Relaxed structures from a DFT study of interstitial N at the Lomer edge dislocation in Ge (Fd-3m)

They can include metastable forms and reference structures, such as a clean host or a free molecule. Learned potentials proposed many of the starting structures, and made any amorphous part.

The defect in the dipole's cell (Ge560N, charge -1), relaxed in r2SCAN:
561
Lattice="19.962 -20.1924 -2.0262 19.9653 20.1924 1.9898 0 0 16.0607" pbc="T T T"
Ge 27.947 -0.72 -0.096
Ge 19.998 -18.031 -0.019
Ge 18.103 -16.554 -0.018
Ge 22.121 -16.594 -0.021
Ge 20.479 -12.278 -0.018
Ge 24.501 -12.286 -0.022
Ge 16.571 -12.211 -0.015
Ge 12.634 -12.086 -0.012
Ge 26.576 -10.869 -0.025
Ge 14.646 -10.766 -0.013
Ge 18.55 -10.797 -0.016
Ge 22.498 -10.837 -0.02
Ge 10.633 -10.745 -0.01
Ge 8.654 -6.75 -0.008
Ge 12.654 -6.756 -0.012
Ge 16.532 -6.603 -0.013
Ge 20.413 -6.505 -0.018
Ge 24.445 -6.484 -0.026
Ge 28.571 -6.35 -0.03
Ge 32.666 -6.334 -0.034
Ge 10.656 -5.458 -0.01
Ge 14.524 -5.252 -0.012
Ge 6.789 -5.243 -0.007
Ge 18.382 -5.061 -0.014
Ge 22.363 -5.057 -0.022
Ge 26.424 -4.997 -0.031
Ge 34.807 -4.957 -0.035
Ge 30.619 -4.818 -0.037
Ge 9.42 -1.293 -0.009
Ge 11.919 -1.292 -0.009
Ge 5.636 -0.809 -0.004
Ge 15.707 -0.812 -0.011
Ge 23.752 -0.759 -0.023
Ge 1.59 -0.735 -0.001
Ge 19.753 -0.739 -0.007
Ge 37.463 -0.686 -0.035
Ge 33.34 -0.556 -0.029
Ge 19.657 -19.44 1.988
Ge 22.32 -15.162 1.986
Ge 18.327 -15.136 1.988
Ge 24.42 -13.751 1.984
Ge 20.375 -13.707 1.987
Ge 16.49 -13.585 1.991
Ge 10.643 -9.408 1.999
Ge 14.657 -9.422 1.994
Ge 18.56 -9.402 1.992
Ge 22.506 -9.385 1.988
Ge 26.579 -9.37 1.982
Ge 30.615 -9.358 1.98
Ge 8.633 -8.08 2
Ge 12.66 -8.089 1.995
Ge 16.589 -7.979 1.993
Ge 20.499 -7.932 1.99
Ge 24.516 -7.943 1.986
Ge 28.594 -7.856 1.982
Ge 10.663 -4.157 1.998
Ge 6.883 -3.881 2
Ge 14.448 -3.887 1.996
Ge 18.213 -3.639 1.992
Ge 22.189 -3.629 1.987
Ge 26.299 -3.555 1.985
Ge 34.939 -3.495 1.974
Ge 30.63 -3.301 1.979
Ge 8.891 -2.581 1.998
Ge 12.44 -2.587 1.997
Ge 5.194 -2.206 2.003
Ge 16.142 -2.214 1.994
Ge 20.103 -2.159 1.99
Ge 24.123 -2.159 1.989
Ge 28.292 -2.055 1.982
Ge 37.13 -2.107 1.971
Ge 32.958 -1.984 1.975
Ge 25.762 1.602 1.983
Ge 8.282 1.976 2.001
Ge 13.075 1.975 1.995
Ge 4.087 2.117 2.006
Ge 17.285 2.125 1.988
Ge 21.403 2.181 1.987
Ge 35.967 2.225 1.974
Ge 28.515 2.499 1.98
Ge 32.221 2.634 1.978
Ge 10.673 3.238 1.998
N 24.93 3.246 1.985
Ge 6.298 3.492 2.002
Ge 15.057 3.503 1.993
Ge 19.219 3.622 1.989
Ge 23.161 3.866 1.985
Ge 34.27 3.91 1.976
Ge 30.353 4.137 1.98
Ge 26.549 4.204 1.982
Ge 8.628 7.81 2
Ge 12.678 7.817 1.996
Ge 16.75 7.931 1.991
Ge 20.744 7.963 1.986
Ge 24.654 8.019 1.983
Ge 28.576 8.136 1.981
Ge 10.653 9.318 1.998
Ge 14.683 9.346 1.994
Ge 18.737 9.402 1.988
Ge 22.679 9.435 1.985
Ge 26.578 9.463 1.983
Ge 24.738 13.611 1.984
Ge 16.821 13.749 1.992
Ge 20.855 13.722 1.988
Ge 18.909 15.173 1.99
Ge 22.895 15.154 1.986
Ge 20.029 -18.034 3.995
Ge 18.147 -16.551 3.997
Ge 22.139 -16.593 3.993
Ge 20.479 -12.279 3.996
Ge 24.501 -12.287 3.992
Ge 16.57 -12.214 3.999
Ge 12.628 -12.099 3.993
Ge 26.576 -10.87 3.99
Ge 14.64 -10.775 3.995
Ge 18.55 -10.799 3.998
Ge 22.498 -10.838 3.994
Ge 10.64 -10.738 4.012
Ge 8.655 -6.75 4.008
Ge 12.654 -6.757 4.004
Ge 16.533 -6.603 4.001
Ge 20.413 -6.506 3.998
Ge 24.445 -6.484 3.996
Ge 28.571 -6.35 3.994
Ge 32.665 -6.334 3.988
Ge 10.656 -5.458 4.005
Ge 14.524 -5.253 4.002
Ge 6.79 -5.242 4.008
Ge 18.383 -5.061 3.998
Ge 22.363 -5.057 3.998
Ge 26.424 -4.997 4.001
Ge 34.807 -4.956 3.983
Ge 30.619 -4.818 3.995
Ge 9.421 -1.292 4.005
Ge 11.919 -1.291 4.002
Ge 5.636 -0.808 4.009
Ge 15.707 -0.811 3.997
Ge 23.751 -0.758 3.999
Ge 1.589 -0.734 4.011
Ge 19.751 -0.74 3.986
Ge 37.462 -0.685 3.976
Ge 33.339 -0.555 3.98
Ge 7.872 0.563 4.008
Ge 13.472 0.563 4.003
Ge 3.751 0.7 4.013
Ge 17.591 0.707 3.996
Ge 21.646 0.759 3.999
Ge 35.572 0.821 3.983
Ge 29.303 1.279 3.999
Ge 31.796 1.314 3.979
Ge 10.659 4.77 4.004
Ge 6.436 4.952 4.01
Ge 14.874 4.959 3.998
Ge 18.926 5.05 3.993
Ge 22.846 5.157 4.034
Ge 34.437 5.266 3.982
Ge 30.54 5.46 3.982
Ge 8.602 6.296 4.007
Ge 12.711 6.302 4.001
Ge 16.834 6.466 3.995
Ge 20.818 6.563 4.013
Ge 24.689 6.693 4.03
Ge 28.595 6.83 4.008
Ge 32.558 6.753 3.97
Ge 14.685 10.843 4.003
Ge 18.745 10.847 4
Ge 22.688 10.827 3.995
Ge 26.589 10.798 3.994
Ge 24.663 12.242 3.993
Ge 12.672 12.35 4.004
Ge 16.741 12.286 4
Ge 20.755 12.298 3.996
Ge 19.091 16.606 3.998
Ge 23.082 16.57 3.994
Ge 21.197 18.049 3.995
Ge 27.948 -0.721 4.06
Ge 26.708 5.364 4.095
Ge 25.771 0.581 4.181
Ge 19.67 -19.439 6.004
Ge 22.326 -15.161 6.002
Ge 18.339 -15.134 6.005
Ge 24.424 -13.751 5.999
Ge 20.382 -13.705 6.003
Ge 16.5 -13.585 6.006
Ge 10.647 -9.404 6.02
Ge 14.656 -9.428 6.004
Ge 18.559 -9.404 6.006
Ge 22.504 -9.388 6.003
Ge 26.579 -9.373 5.999
Ge 30.616 -9.361 5.996
Ge 8.637 -8.076 6.019
Ge 12.664 -8.087 6.014
Ge 16.587 -7.982 6.005
Ge 20.498 -7.934 6.006
Ge 24.514 -7.948 6.002
Ge 28.594 -7.859 6
Ge 10.664 -4.154 6.011
Ge 6.882 -3.878 6.013
Ge 14.448 -3.885 6.007
Ge 18.21 -3.638 6.002
Ge 22.177 -3.629 6.005
Ge 26.292 -3.546 6.015
Ge 34.939 -3.49 5.988
Ge 30.639 -3.307 6.02
Ge 8.891 -2.58 6.011
Ge 12.44 -2.583 6.01
Ge 5.195 -2.203 6.017
Ge 16.139 -2.209 6.006
Ge 20.094 -2.15 6.001
Ge 24.101 -2.15 6.028
Ge 37.131 -2.102 5.985
Ge 32.962 -1.975 5.995
Ge 8.283 1.976 6.016
Ge 13.044 1.974 6.009
Ge 4.099 2.116 6.02
Ge 17.208 2.117 6.002
Ge 21.206 2.157 6.002
Ge 25.132 2.202 5.996
Ge 36.036 2.22 5.988
Ge 28.806 2.584 6.008
Ge 32.347 2.599 5.987
Ge 10.663 3.237 6.011
Ge 6.303 3.492 6.017
Ge 15.013 3.503 6.007
Ge 19.112 3.62 6.001
Ge 23.065 3.664 5.987
Ge 26.806 3.89 6.017
Ge 34.354 3.902 5.988
Ge 30.57 4.169 5.998
Ge 8.628 7.809 6.014
Ge 12.679 7.814 6.01
Ge 16.754 7.926 6.006
Ge 20.744 7.97 6.021
Ge 24.65 8.048 6.033
Ge 28.586 8.147 6.019
Ge 10.655 9.316 6.013
Ge 14.685 9.341 6.009
Ge 18.735 9.403 6.013
Ge 22.672 9.448 6.014
Ge 26.584 9.472 6.012
Ge 24.739 13.612 6
Ge 20.855 13.723 6.005
Ge 16.82 13.75 6.009
Ge 18.909 15.173 6.005
Ge 22.895 15.155 6.002
Ge 28.31 -2.075 6.07
Ge 20.036 -18.033 8.012
Ge 18.155 -16.55 8.013
Ge 22.144 -16.593 8.009
Ge 20.481 -12.279 8.012
Ge 24.502 -12.288 8.008
Ge 16.573 -12.214 8.016
Ge 12.643 -12.084 8.019
Ge 26.577 -10.873 8.005
Ge 10.635 -10.753 8.02
Ge 14.651 -10.763 8.018
Ge 18.551 -10.799 8.014
Ge 22.499 -10.839 8.01
Ge 12.659 -6.75 8.018
Ge 8.659 -6.741 8.022
Ge 16.53 -6.606 8.015
Ge 20.41 -6.507 8.013
Ge 24.439 -6.488 8.01
Ge 28.569 -6.351 8.009
Ge 32.669 -6.34 8.007
Ge 10.661 -5.452 8.02
Ge 6.791 -5.237 8.022
Ge 14.527 -5.247 8.017
Ge 18.379 -5.061 8.013
Ge 22.359 -5.058 8.016
Ge 26.415 -5.001 8.018
Ge 34.805 -4.953 7.997
Ge 30.625 -4.827 8.02
Ge 9.418 -1.295 8.021
Ge 11.913 -1.295 8.019
Ge 5.639 -0.808 8.025
Ge 15.687 -0.816 8.015
Ge 19.71 -0.752 8.011
Ge 1.598 -0.735 8.028
Ge 23.725 -0.717 8.016
Ge 37.479 -0.687 7.994
Ge 27.829 -0.588 8.013
Ge 33.371 -0.556 8.001
Ge 7.873 0.563 8.024
Ge 13.457 0.564 8.017
Ge 3.757 0.701 8.028
Ge 17.562 0.705 8.01
Ge 21.585 0.755 8.01
Ge 25.594 0.81 8.009
Ge 35.599 0.825 7.997
Ge 29.346 1.292 8.01
Ge 31.837 1.311 8.001
Ge 10.657 4.768 8.02
Ge 6.438 4.951 8.025
Ge 14.867 4.958 8.015
Ge 18.917 5.046 8.011
Ge 22.885 5.073 8.006
Ge 26.723 5.276 8.012
Ge 34.45 5.265 7.997
Ge 30.586 5.477 8.004
Ge 8.603 6.295 8.022
Ge 12.708 6.302 8.018
Ge 16.83 6.464 8.014
Ge 20.849 6.516 8.01
Ge 24.716 6.63 8.009
Ge 28.593 6.781 8.005
Ge 32.586 6.773 8
Ge 14.686 10.839 8.018
Ge 22.686 10.835 8.019
Ge 26.592 10.805 8.018
Ge 18.743 10.85 8.019
Ge 24.664 12.246 8.012
Ge 12.675 12.346 8.021
Ge 16.739 12.288 8.018
Ge 20.752 12.303 8.015
Ge 19.091 16.61 8.011
Ge 23.082 16.575 8.008
Ge 21.197 18.053 8.009
Ge 19.67 -19.439 10.02
Ge 22.325 -15.162 10.018
Ge 18.339 -15.134 10.022
Ge 24.423 -13.751 10.016
Ge 20.382 -13.705 10.02
Ge 16.5 -13.585 10.025
Ge 10.648 -9.403 10.02
Ge 14.656 -9.426 10.03
Ge 18.557 -9.404 10.022
Ge 22.501 -9.391 10.019
Ge 26.577 -9.375 10.013
Ge 30.617 -9.364 10.01
Ge 8.637 -8.075 10.024
Ge 12.664 -8.085 10.023
Ge 16.588 -7.979 10.027
Ge 24.511 -7.952 10.017
Ge 20.497 -7.935 10.021
Ge 28.594 -7.864 10.013
Ge 10.662 -4.155 10.029
Ge 6.881 -3.879 10.031
Ge 14.444 -3.887 10.027
Ge 18.202 -3.642 10.021
Ge 22.177 -3.621 10.017
Ge 26.273 -3.532 10.015
Ge 34.942 -3.491 10.005
Ge 30.611 -3.271 10.009
Ge 8.889 -2.581 10.029
Ge 12.438 -2.584 10.028
Ge 5.195 -2.203 10.033
Ge 16.133 -2.211 10.025
Ge 20.084 -2.156 10.019
Ge 24.093 -2.131 10.02
Ge 37.135 -2.103 10.002
Ge 28.242 -2.001 10.012
Ge 32.965 -1.977 10.006
Ge 8.283 1.975 10.032
Ge 13.039 1.973 10.025
Ge 4.102 2.116 10.037
Ge 17.2 2.115 10.018
Ge 21.2 2.156 10.017
Ge 25.133 2.214 10.013
Ge 36.046 2.223 10.004
Ge 28.812 2.594 10.01
Ge 32.363 2.602 10.009
Ge 10.661 3.236 10.029
Ge 6.304 3.492 10.033
Ge 15.008 3.502 10.023
Ge 19.105 3.616 10.02
Ge 23.068 3.654 10.016
Ge 26.809 3.902 10.012
Ge 34.366 3.906 10.007
Ge 30.584 4.169 10.01
Ge 8.629 7.807 10.03
Ge 12.679 7.814 10.026
Ge 16.754 7.925 10.021
Ge 20.756 7.943 10.017
Ge 24.656 8.004 10.014
Ge 28.583 8.117 10.012
Ge 10.655 9.314 10.028
Ge 14.686 9.34 10.024
Ge 18.745 9.39 10.019
Ge 22.684 9.425 10.015
Ge 26.584 9.448 10.013
Ge 24.738 13.621 10.013
Ge 20.852 13.733 10.018
Ge 16.818 13.756 10.022
Ge 18.906 15.18 10.019
Ge 22.894 15.162 10.016
Ge 20.029 -18.033 12.028
Ge 18.147 -16.551 12.029
Ge 22.139 -16.593 12.026
Ge 20.477 -12.28 12.03
Ge 24.5 -12.288 12.024
Ge 16.569 -12.213 12.033
Ge 12.627 -12.099 12.044
Ge 26.576 -10.873 12.022
Ge 14.639 -10.774 12.039
Ge 18.549 -10.799 12.031
Ge 22.496 -10.84 12.027
Ge 10.64 -10.737 12.028
Ge 12.654 -6.756 12.034
Ge 8.654 -6.75 12.036
Ge 16.533 -6.6 12.034
Ge 20.41 -6.506 12.027
Ge 24.44 -6.488 12.02
Ge 28.569 -6.349 12.015
Ge 32.668 -6.339 12.007
Ge 10.656 -5.458 12.036
Ge 14.523 -5.251 12.035
Ge 6.79 -5.242 12.037
Ge 18.382 -5.057 12.033
Ge 22.359 -5.058 12.021
Ge 26.416 -5.001 12.013
Ge 34.807 -4.955 12.01
Ge 30.625 -4.825 11.999
Ge 9.417 -1.295 12.037
Ge 11.913 -1.295 12.037
Ge 5.639 -0.808 12.042
Ge 15.687 -0.815 12.032
Ge 19.709 -0.752 12.028
Ge 1.597 -0.735 12.045
Ge 23.724 -0.716 12.022
Ge 37.479 -0.686 12.009
Ge 27.829 -0.588 12.011
Ge 33.371 -0.556 12.011
Ge 7.873 0.563 12.04
Ge 13.456 0.564 12.034
Ge 3.757 0.701 12.044
Ge 17.561 0.706 12.028
Ge 21.583 0.755 12.026
Ge 25.594 0.811 12.019
Ge 35.599 0.825 12.011
Ge 29.346 1.292 12.01
Ge 31.837 1.311 12.016
Ge 10.658 4.768 12.037
Ge 6.438 4.951 12.041
Ge 14.867 4.958 12.031
Ge 18.917 5.045 12.027
Ge 22.885 5.073 12.025
Ge 26.723 5.276 12.014
Ge 34.45 5.265 12.017
Ge 30.586 5.477 12.016
Ge 8.603 6.294 12.039
Ge 12.709 6.302 12.034
Ge 16.831 6.464 12.03
Ge 20.848 6.516 12.024
Ge 24.716 6.63 12.019
Ge 28.592 6.781 12.018
Ge 32.585 6.773 12.017
Ge 14.69 10.835 12.033
Ge 22.686 10.836 12.011
Ge 26.592 10.806 12.009
Ge 18.743 10.851 12.02
Ge 24.664 12.247 12.016
Ge 12.679 12.337 12.034
Ge 16.74 12.288 12.026
Ge 20.752 12.304 12.019
Ge 19.093 16.609 12.029
Ge 23.083 16.574 12.025
Ge 21.199 18.053 12.026
Ge 19.658 -19.441 14.034
Ge 22.319 -15.162 14.034
Ge 18.326 -15.137 14.039
Ge 24.42 -13.751 14.032
Ge 20.374 -13.707 14.037
Ge 16.49 -13.584 14.041
Ge 10.642 -9.408 14.041
Ge 14.657 -9.422 14.04
Ge 18.559 -9.402 14.037
Ge 22.504 -9.387 14.033
Ge 26.579 -9.372 14.027
Ge 30.616 -9.36 14.023
Ge 8.632 -8.079 14.044
Ge 12.66 -8.089 14.042
Ge 16.589 -7.978 14.04
Ge 20.498 -7.933 14.036
Ge 24.514 -7.947 14.03
Ge 28.594 -7.858 14.024
Ge 10.662 -4.157 14.044
Ge 6.882 -3.881 14.046
Ge 14.447 -3.885 14.043
Ge 18.21 -3.636 14.042
Ge 22.177 -3.63 14.029
Ge 26.293 -3.546 14.015
Ge 34.94 -3.492 14.02
Ge 30.64 -3.307 13.999
Ge 8.89 -2.582 14.045
Ge 12.439 -2.585 14.044
Ge 5.195 -2.205 14.048
Ge 16.139 -2.21 14.041
Ge 24.1 -2.15 14.012
Ge 20.094 -2.149 14.04
Ge 28.31 -2.075 13.956
Ge 37.132 -2.104 14.016
Ge 32.963 -1.977 14.016
Ge 8.282 1.976 14.048
Ge 13.044 1.975 14.043
Ge 17.209 2.117 14.037
Ge 21.205 2.157 14.034
Ge 25.131 2.203 14.031
Ge 36.036 2.22 14.021
Ge 28.806 2.583 14.013
Ge 32.347 2.599 14.03
Ge 10.663 3.237 14.045
Ge 6.303 3.492 14.049
Ge 15.013 3.503 14.04
Ge 19.112 3.621 14.039
Ge 23.064 3.664 14.044
Ge 26.806 3.89 14.007
Ge 34.353 3.902 14.026
Ge 30.57 4.169 14.022
Ge 8.628 7.807 14.046
Ge 12.68 7.812 14.042
Ge 16.755 7.924 14.037
Ge 20.743 7.97 14.012
Ge 24.649 8.048 13.995
Ge 28.585 8.148 14.003
Ge 10.655 9.313 14.045
Ge 14.687 9.338 14.042
Ge 18.735 9.404 14.024
Ge 22.672 9.449 14.016
Ge 26.584 9.472 14.014
Ge 24.738 13.612 14.027
Ge 20.855 13.723 14.032
Ge 16.821 13.751 14.037
Ge 18.91 15.174 14.035
Ge 22.896 15.156 14.031
Ge 4.099 2.116 14.053
Ge 25.77 0.581 15.846
Ge 26.708 5.365 15.93
Ge 13.472 0.562 16.048
Ge 17.592 0.705 16.042
Ge 21.649 0.759 16.037
Ge 35.574 0.821 16.024
Ge 29.303 1.279 16.021
Ge 31.795 1.314 16.037
Ge 14.873 4.959 16.048
Ge 18.926 5.05 16.045
Ge 22.845 5.157 15.996
Ge 34.436 5.267 16.032
Ge 30.539 5.46 16.038
Ge 16.833 6.465 16.05
Ge 20.818 6.564 16.02
Ge 24.688 6.693 15.997
Ge 28.595 6.831 16.015
Ge 32.557 6.753 16.047
Ge 14.686 10.841 16.046
Ge 18.745 10.847 16.039
Ge 22.688 10.827 16.036
Ge 26.589 10.798 16.032
Ge 24.663 12.243 16.035
Ge 12.674 12.348 16.045
Ge 16.741 12.286 16.043
Ge 20.755 12.298 16.039
Ge 19.092 16.607 16.044
Ge 23.082 16.571 16.04
Ge 21.198 18.05 16.041
Ge 7.872 0.562 16.055
Ge 3.752 0.699 16.059
Ge 10.659 4.769 16.052
Ge 6.436 4.952 16.057
Ge 8.602 6.295 16.055
Ge 12.711 6.302 16.052
